Computed values

Within HSE06 on r2SCAN geometries, an In atom (bonded to 6 O; 3.89 Å from the defect) at an O vacancy holding one H (charge -1; as H on metal; the missing O was bonded to 2 In and 1 Zn; nearest metals Zn at 1.7 Å, In at 1.7 Å, In at 2.3 Å, Zn at 3.2 Å and In at 3.3 Å) in amorphous InGaZnO₄ with a low mass density of 5.53 g cm⁻³ (remark: such values missed their lab check, which had only other elements; a learned potential made the glass; metals trap two of the electrons, and in HSE06 such forms are almost never as stable as charge +1; the sign means little, as η is near 1) is found to have a ¹¹⁵In NQCC (C_Q) of 336 MHz.

An In atom (bonded to 5 O at 2.06 to 2.19 Å) (the higher in coupling of 2 such) in amorphous In-Ga-Zn oxide (In:Ga:Zn = 4:1:1) (defect-free, quenched sample 1) was studied in HSE06 on r2SCAN geometries (remark: such values missed their lab check, which had only other elements; a learned potential made the glass), where its ¹¹⁵In NQCC (C_Q) equals 241 MHz.

An In atom (bonded to 5 O; 2.71 Å from the defect) at interstitial H (charge -1; as a hydroxyl; nearest metals In at 2.6 Å, In at 2.7 Å, In at 3.0 Å, Zn at 3.0 Å and In at 3.2 Å) in amorphous 4:2:3 indium-gallium-zinc oxide was studied in r2SCAN (remark: such values missed their lab check, which had only other elements; a learned potential made the glass; metals trap two of the electrons, and in HSE06 such forms are almost never as stable as charge +1), where its ¹¹⁵In NQCC (C_Q) equals 266 MHz and its asymmetry parameter η of the electric field gradient tensor equals 0.23.

An In atom (bonded to 6 O at 2.08 to 2.26 Å) in amorphous 2:1:1 indium-gallium-zinc oxide (quenched structure 2, no defects) was studied in LAK on r2SCAN geometries (remark: such values missed their lab check, which had only other elements; a learned potential made the glass), where its ¹¹⁵In NQCC (C_Q) equals 186 MHz.

An In atom (bonded to 6 O at 2.08 to 2.36 Å) in amorphous 10:1:1 indium-gallium-zinc oxide (quenched structure 1, no defects) was studied in r2SCAN (remark: such values missed their lab check, which had only other elements; a learned potential made the glass), where its ¹¹⁵In NQCC (C_Q) equals -237 MHz and its asymmetry parameter η of the electric field gradient tensor equals 0.80.

Within HSE06 on r2SCAN geometries, an In atom (bonded to 6 O; 2.79 Å from the defect) at interstitial H (charge +1; as a hydroxyl; nearest metals In at 2.6 Å, Zn at 2.7 Å, In at 2.7 Å, Ga at 2.7 Å and In at 2.8 Å) in amorphous In-Ga-Zn oxide (In:Ga:Zn = 3:1:1) (remark: such values missed their lab check, which had only other elements; a learned potential made the glass) is found to have a ¹¹⁵In NQCC (C_Q) of -95 MHz.

An In atom (bonded to 5 O and 1 H; to 5 O without the defect; 1.81 Å from the defect) at interstitial H (charge -1; as H on metal; nearest metals Zn at 1.8 Å, In at 1.8 Å, Ga at 2.3 Å, Zn at 2.6 Å and In at 3.5 Å) in amorphous In-Ga-Zn oxide (In:Ga:Zn = 3:1:2) was studied in r2SCAN (remark: such values missed their lab check, which had only other elements; a learned potential made the glass; usually not the lowest form at this charge), where its ¹¹⁵In NQCC (C_Q) equals -335 MHz and its asymmetry parameter η of the electric field gradient tensor equals 0.49.

An In atom (bonded to 4 O; 3.65 Å from the defect) at interstitial H (charge -1; as H on metal; nearest metals In at 1.8 Å, In at 1.9 Å, Zn at 2.9 Å, In at 3.0 Å and Zn at 3.4 Å) in amorphous InZnO_x (In/Zn = 2/1) was studied in HSE06 on r2SCAN geometries (remark: such values missed their lab check, which had only other elements; a learned potential made the glass; usually not the lowest form at this charge), where its ¹¹⁵In NQCC (C_Q) equals -215 MHz.

Within HSE06 on r2SCAN geometries, an In atom (bonded to 5 O at 2.05 to 2.28 Å) in amorphous In-Zn oxide (In:Zn = 1:1) (defect-free, quenched sample 1) (remark: such values missed their lab check, which had only other elements; a learned potential made the glass) is found to have a ¹¹⁵In NQCC (C_Q) of 193 MHz.

An In atom (bonded to 5 O; to 6 O without the defect; 3.89 Å from the defect) at interstitial H (charge -1; as a hydroxyl; nearest metals Ga at 2.4 Å, In at 2.6 Å, In at 2.7 Å, Ga at 2.8 Å and Ga at 2.9 Å) in amorphous In-Ga oxide (In:Ga = 1:1) was studied in LAK on r2SCAN geometries (remark: such values missed their lab check, which had only other elements; a learned potential made the glass; the structure isn't a minimum in HSE06; metals trap two of the electrons, and in HSE06 such forms are almost never as stable as charge +1; includes a lasting rearrangement of the glass), where its ¹¹⁵In NQCC (C_Q) equals -111 MHz.

An In atom (with a share of the trapped electrons; neighbours O at 2.14, 2.19, 2.31 and 2.36 Å; nearest metal In at 2.84 Å; 1.7 Å from the defect) at an O vacancy (charge 0; the missing O was bonded to 2 In and 1 Ga; nearest metals In at 1.7 Å, In at 1.7 Å, Ga at 2.6 Å, Ga at 3.1 Å and Ga at 3.3 Å) in amorphous In-Ga oxide (In:Ga = 2:1) was studied in r2SCAN (remark: such values missed their lab check, which had only other elements; a learned potential made the glass; it may ionize in a larger cell), where its ¹¹⁵In NQCC (C_Q) equals -295 MHz and its asymmetry parameter η of the electric field gradient tensor equals 0.29.

Within HSE06 on r2SCAN geometries, an In atom (bonded to 6 O; 3.78 Å from the defect) at an O vacancy (charge 0; the missing O was bonded to 1 Ga and 3 Zn; nearest metals Zn at 1.5 Å, Zn at 1.6 Å, Zn at 1.9 Å, Ga at 2.6 Å and Zn at 3.1 Å) in amorphous 1:3:6 indium-gallium-zinc oxide (remark: such values missed their lab check, which had only other elements; a learned potential made the glass; includes a lasting rearrangement of the glass) is found to have a ¹¹⁵In NQCC (C_Q) of -134 MHz.

Within r2SCAN with semicore states, an In atom (bonded to 6 O at 2.10 to 2.59 Å) in amorphous In2O3 (defect-free, quenched sample 3) (remark: such values missed their lab check, which had only other elements; a learned potential made the glass) is found to have a ¹¹⁵In NQCC (C_Q) of -273 MHz.